When triclinic Mn3GeS7 [P1] is calculated with r2SCAN+rVV10, the exfoliation energy per unit area is 16.2 meV/Å^2, the exfoliation energy is 59 meV atom⁻¹, the work function difference ΔΦ between the two faces of the monolayer is 0.09 eV and the layer thickness between outermost atomic planes is 2.93 Å.
When Al vacancy in GaAl2N3 [Cc] (site 4a at 0 0.25 0.5) is calculated with r2SCAN with HSE06 band edges, the ε(3-/2-) − Ev is 3.39 eV and the Ec − ε(3-/2-) is 1.18 eV.
When lead at the bismuth position in α-Bi2O2(SeO3) (Wyckoff 4c, x = 0.38, y = 0.25, z = 0.47, in the chemical potential limit that most favors the defect) is calculated with r2SCAN+rVV10 with HSE06 band edges (remark: further charges may be stable), the formation energy with the Fermi level at midgap is -0.04 eV.
When monoclinic CrBrCl2 [C2/m] is calculated with r2SCAN+U+rVV10, the exfoliation energy per unit area is 13.3 meV/Å^2, the exfoliation energy is 54 meV atom⁻¹, the single-layer ionization energy (IE) is 7.39 eV and the χ (monolayer) is 4.88 eV.
When interstitial oxygen in triclinic Au(SeO3)Cl [P-1] is calculated with HSE06 hybrid DFT, the ε(0/+) − Ev is 0.42 eV and the Ec − ε(0/+) is 2.33 eV.
We ran r2SCAN meta-GGA on As(i) diffusion in 4H-silicon carbide (+3 charge state) and found that its ΔEm for migration in the (0 0 1) plane is 2.30 eV and its three-dimensional diffusion barrier (upper limit) is 3.03 eV.
When Ba on Ag's site in BaAgSF [P4/nmm] is calculated with r2SCAN with HSE06 band edges (remark: further charges may be stable), the no. of unpaired electrons for defect charge +1 is 0.00 and the no. of unpaired electrons for defect charge 0 is 1.
We ran HSE06 hybrid DFT on the chlorine–indium complex (Cl(Se)–In(Zn)) in sphalerite zinc(II) selenide (remark: shallow levels aren't counted) and found that its maximum stable defect charge q is 2 e and its lower limit of the stable charge-state range is 0 e.